Computed values

[r2SCAN+D3(BJ)] Ni2TaTe3 in #11, nanosheet, 2-layer slab: cleavage energy Ecl = 0.5 J m⁻²
[DFT (PBEsol)] Sn2Ti3Zr3Si in #189, Mo atom occupying a Zr lattice site, 1 of 9 replaced: substitutional energy = 1.4 eV
[hybrid DFT (HSE06)] SnCuMgS4 in #74, Bi atom occupying a Mg lattice site, 1 of 4 replaced (remark: doubtful: it includes the strain energy of another functional's geometry): substitutional energy = 0.7 eV
[PBEsol+DMFT] NiBa2B2O6 in #12: max. long-lived d moment (PM state) = 1.891 μB, largest instantaneous d-shell moment m_inst = 1.919 μB
[hybrid DFT (HSE06)] SrKBr3 (110) surface in #63, 12.6 Å slab: mean distance to the closest neighbouring atom = 3.038 Å, vertical distance between the film's topmost and bottommost nuclei = 11.32 Å, minimum atomic pair distance r_min = 2.921 Å
[DFT (PBEsol)] Ni12ZnGe3 in Im-3m: formation energy per atom = -0.3 eV/atom
[MS-B86bl] Mo2Nb2C3 in #12, Hf atom occupying a Nb lattice site, 1 of 8 replaced: N(E) within ~0.4 eV of EF = 0.389 states/eV per atom
[r2SCAN+D3(BJ)] ordered Hf0.75Zr0.25S1.5Se0.5 in #6, neutral S self-interstitial, pure-element reservoirs, 24-atom supercell: formation energy E_f = 1.2 eV
[r2SCAN-L] TaTi5 in #189: N(E) within ~0.2 eV of EF = 1.418 states/eV per atom
[PET-OMat-S (machine-learned potential)] CrRu2 in Pnma: formation energy per atom = 0.1 eV/atom
[hybrid DFT (HSE06)] Ga2Cu2ScY (11-20) surface in #164, 6.4 Å slab: N(E) within ~0.2 eV of EF = 0.587 states/eV per atom
[WC] TlBa2PCl2 (11-20) surface in #187, 6.7 Å slab: E_vac − E_CBM = 2.5 eV
[DFT (r2SCAN)] Rh12NbHf3 in #229: formation energy per atom = -0.8 eV/atom
[r2SCAN+D3(BJ)] ReMoS4 in #59: formation energy per atom = -0.7 eV/atom
[DFT (r2SCAN)] ordered Ga0.5Al0.5P0.5As0.5 in #156, Si atom occupying a P lattice site, 1 of 9 replaced (remark: doubtful): M_tot per cell = 0.234 μB, max. atomic spin moment ms = 0.019 μB
[HISS] AlPt5 in #65, Co atom occupying a Pt lattice site (site 1 of 3), 1 of 30 replaced: N(E) within ~0.4 eV of EF = 0.395 states/eV per atom, spin polarization near EF = -1.42 %, M_tot per cell = 8.411 μB, max. atomic spin moment ms = 2.489 μB
[DFT (PBEsol)] Al2Ca6O in #12, neutral vacant Al site, pure-element reservoirs, 36-atom supercell: formation energy E_f = 1.1 eV
[hybrid DFT (HSE06)] CrAg3S4 in I-42m, neutral Ag vacancy (site 1 of 2), 32-atom cell, from the pure elements (remark: doubtful: it includes the strain energy of another functional's geometry): formation energy E_f = 1.3 eV
[HSE12s] Cu2Pt (001) surface in #141, 5.6 Å slab (remark: doubtful: it includes the strain energy of another functional's geometry): surface energy γ = 1.6 J m⁻²
[DFT (r2SCAN)] RuLiO3 in #167, Ca atom occupying a Li lattice site, 1 of 8 replaced (remark: doubtful: the cell's symmetry or starting geometry may have kept it from a lower structure): avg. dopant–NN distance (3 neighbors) = 2.166 Å
[HISS] BiTi2Hf2Sb (100) surface in #107, 7.9 Å slab: N(E) within ~0.2 eV of EF = 0.640 states/eV per atom
[DFT (LDA)] BiTeSe4 in #2, Ge atom occupying a Bi lattice site, 1 of 6 replaced (remark: doubtful: it includes the strain energy of another functional's geometry): substitutional energy = 0.0 eV
[DFT (PBEsol)] ordered TiSi0.5Ge1.5 in #5: N(E) within ~0.4 eV of EF = 0.363 states/eV per atom, enthalpy of mixing ΔH_mix from the Fddd end members TiSi2 and TiGe2 = 15.95 meV per atom
[DFT (r2SCAN)] BaLa2Zn3 in P4/mmm, neutral Zn vacancy (13-fold site), 24-atom cell: N(E) within ~0.4 eV of EF = 0.895 states/eV per atom